Computed values

Calculations on surface-bound PF3 on the (110) facet of molybdenum (slab area 1.12 × 10⁻¹⁴ cm² per cell) with rev-vdW-DF2 yield a work function Φ at 0.9 nm⁻² of 5.14 eV, an average Bader charge per adsorbate at a coverage of 0.9 nm⁻² of -0.51 e, a work function Φ at 1.8 nm⁻² of 5.30 eV, an average Bader charge per adsorbate at a coverage of 1.8 nm⁻² of -0.35 e, a work function Φ at 2.7 nm⁻² of 5.35 eV and an average Bader charge per adsorbate at a coverage of 2.7 nm⁻² of -0.41 e.
Calculations on the elementary step cyclo[CH(O)CHCH2CH2CHCH]* + O* -> cyclo[CH(O)CHCH2CHCHCH]* + OH* on the Rh(211) surface with optB88-vdW//rev-vdW-DF2 (remark: the same calculation in rev-vdW-DF2 missed its lab check) yield a transition-state energy relative to the separately adsorbed reactants of 1.01 eV.
With HSE06 on r2SCAN+rVV10 geometries, we obtain for rock salt AlN with Zn on 4.17% of the cation sites and Ti on 4.17% of the cation sites (stress-free, one quasi-random Al44Zn2Ti2N48 cell) (remark: the same calculation in r2SCAN+rVV10 missed its lab check) a relative energy with respect to the wurtzite phase of 292.8 meV per formula unit.
Calculations on a single Cu_Si defect 5.3 Å beneath the Si-terminated ZrSi2(021) surface (axes c < a < b) with BEEF-vdW on rescaled rev-vdW-DF2 geometries (remark: the same calculation in rev-vdW-DF2 missed its lab check on pure metals) yield a substitution energy of Cu for Si relative to bulk Cu and bulk Si of 0.97 eV.
With HSE06 (partly with r2SCAN force constants) + T-matrix and Boltzmann transport, we obtain for a Fe atom occupying a Hf lattice site in baddeleyite-type HfO2 (300 K, defect conc. 1E20/cm3, q = -1, 5 unpaired e⁻, relaxation-time approx., excl. free-carrier scattering) (remark: the same calculation in r2SCAN missed its lab check on dopants that give free carriers; the defect's scattering is probably a little low; leaves out scattering by the defect's spin or reorientation; the host's anharmonic force constants fit less well than usual) a cut-off frequency below which phonon modes account for 50% of the lattice heat conduction of 2.2 THz and a Λ_ph at 50% cumulative κ_ph of 36 nm.
With TASK on r2SCAN geometries, we obtain for zinc-doped GaAs (F-43m) with a dopant concentration of 3.4×10²⁰ atoms/cm³ (1.56% of the gallium replaced) (neutral dopants on a regular lattice, r2SCAN cell of the dopant-free crystal, SOC off) (remark: not checked against measurements) a free-hole density normalized to the dopant density (p/N_dop) of 1.
With r2SCAN+rVV10, we obtain for a 2-atom Cu cluster on bare TiC(100) (lowest heaped or upright form) a min. d(Cu–Cu), intracluster of 2.21 Å, a nearest-neighbour distance to surface C of 1.88 Å, a net Bader charge of the cluster of -0.09 e, a total Hirshfeld spin moment of the cluster of 0.0 μB and an E_adh, frozen free-cluster reference (positive = bound) of 2.53 eV.
With DFT-r2SCAN, we obtain for an O atom (bonded to 3 In and 1 Zn; 3.20 Å from the defect) at an O vacancy (charge +2; the missing O was bonded to 1 In, 1 Ga and 1 Zn; nearest metals In at 1.7 Å, Zn at 2.1 Å, Zn at 3.0 Å, Ga at 3.1 Å and Ga at 3.4 Å) in amorphous InGaZnO4 (remark: not checked against measurements; a learned potential made the glass; includes a lasting rearrangement of the glass; without the cell's charged background, about 0.2 eV higher per unit of positive charge; with the core hole its sign may differ) an initial-state O 1s core-level shift (CLS) from the mean O binding energy in the defect-free film of 0.14 eV and an O 1s binding energy shift without final-state effects, relative to the same atom in the absence of the defect of -0.13 eV.
With a collision-limit estimate on CCSD(T)//PBE0-D3(BJ), we obtain for the gas-phase reaction SiMe3(OEt) → SiMe3 + OEt (remark: not checked against measurements) a log10 of an upper bound on the high-pressure rate constant in s⁻¹ at 200 °C of -35.1, a log10 of an upper bound on the high-pressure rate constant in s⁻¹ at 300 °C of -25.5 and a log10 of an upper bound on the high-pressure rate constant in s⁻¹ at 400 °C of -18.8.
Calculations on gaseous Zr(NH2)3 (name: triamidozirconium) with ωB97M-V//ωB97X-D3(BJ) yield a ΔE_relax (cation, neutral geometry → cation geometry) of -0.15 eV.
With rev-vdW-DF2, we obtain for Al(C2H5)I2(ads) → AlI2(ads) + C2H5(ads) on Al3Ti(110) with Al termination a length of the breaking Al-C bond in the transition state of 2.14 Å, an absolute value of the transition-state imaginary frequency, frozen slab of 34 cm^-1, a net Bader charge on the adsorbate in the activated complex of -1.13 e and a ZPE correction to E_a,fwd of -0.03 eV.
Calculations on the N–Cu complex (N_O–Cu_i) in α-quartz SiO2 (charge +2, spin 1, about C1 symmetry, nucleus: Si with 3 O at 1.57 to 1.64 Å and 1 N at 1.77 Å, 1.77 Å from the atom with the most spin, mean of 2 alike) with r2SCAN on HSE06 geometries (remark: the isotropic part lacks core polarization) yield a ²⁹Si a_iso of 17.4 MHz and an anisotropic part b of the silicon-29 hyperfine interaction (where A∥ = a + 2b) of -0.40 MHz.